DFT results

Ca-Sc-Ag compound Ca2ScAg3 (P4/mmm, #123) by GAM → calculated E_gap 0.00 eV